When W7Ge3 (P4/nmm) is calculated with r2SCAN, the ΔHf is 0.07 eV/atom.